DFT results

YLi₃As₂ (P3̄m1); mBEEF; hole effective mass (harmonic mean over directions) 0.285 m_0
MgCd₂STe₂ (I4̄m2); DFT (PBEsol); hole effective mass (harmonic mean over directions) 0.273 m_0; polycrystalline shear modulus in the Voigt-Reuss-Hill approximation 13.50 GPa; VRH-averaged elastic modulus E 36.79 GPa; elastic constant C11 69.13 GPa; elastic constant C12 26.84 GPa
Na4BrCl3 (Amm2); DFT (PBEsol) (remark: doubtful); hole effective mass (harmonic mean over directions) 2.533 m_0
RbHCl2 (I4/mcm); r²SCAN+D4 (remark: doubtful); hole effective mass (harmonic mean over directions) 1.520 m_0
TiSnPt2S7Te (Cm); DFT (r2SCAN); hole effective mass (harmonic mean over directions) 0.652 m_0; frequency of the highest optical mode at Γ in the computed cell 392.1 cm^-1; mixing enthalpy with respect to Cm Sn₂Pt₂S₇Te and Cm Ti₂Pt₂S₇Te 16.37 meV per atom
In4GaP4As (Imm2); DFT (PBEsol); hole effective mass (harmonic mean over directions) 0.096 m_0; polycrystalline shear modulus in the Voigt-Reuss-Hill approximation 33.42 GPa; VRH-averaged elastic modulus E 85.97 GPa; polycrystalline Poisson's ratio ν (Hill average) 0.286; HV (empirical estimate) 5.046 GPa
CdPb₄Te₅ (R3̄m); DFT (r2SCAN); hole effective mass (harmonic mean over directions) 0.211 m_0
HfCu₂Ba₂Se₃S₂ (C2/m); HISS; hole effective mass (harmonic mean over directions) 0.502 m_0; mixing enthalpy with respect to C2/m Ba₂Cu₂HfS₅ and C2/m Ba₂Cu₂HfSe₅ 4.714 meV per atom
Cs3KRb2Au3I3 (Cm); MS-B86bl (remark: doubtful); hole effective mass (harmonic mean over directions) 8.248 m_0
VAg₃S₃Se (R3m); DFT (LDA); hole effective mass (harmonic mean over directions) 0.611 m_0
Pt₂PdK₂Te₄ (Fmmm); r²SCAN+rVV10+SOC; hole effective mass (harmonic mean over directions) 0.265 m_0
ordered CsMgP₀.₅Sb₀.₅ (P4mm); TPSS; hole effective mass (harmonic mean over directions) 0.615 m_0
AgPN₂ (I4̄2d); DFT (PBEsol); hole effective mass (harmonic mean over directions) 1.284 m_0; polycrystalline shear modulus in the Voigt-Reuss-Hill approximation 84.12 GPa; VRH-averaged elastic modulus E 221.3 GPa; elastic constant C11 300.4 GPa; elastic constant C12 129.8 GPa
GaNaFr₂ClF₅ (I4mm); N12 (remark: doubtful); hole effective mass (harmonic mean over directions) 1.163 m_0
Li₅LuF₈ (I4̄m2); DFT (r2SCAN) (remark: doubtful: two programs disagree under PBEsol); hole effective mass (harmonic mean over directions) 8.858 m_0
Al₂Zn₃Te₆ (R3); DFT (PBEsol); hole effective mass (harmonic mean over directions) 0.597 m_0; polycrystalline shear modulus in the Voigt-Reuss-Hill approximation 20.20 GPa; VRH-averaged elastic modulus E 51.04 GPa; elastic constant C11 61.72 GPa; elastic constant C12 23.91 GPa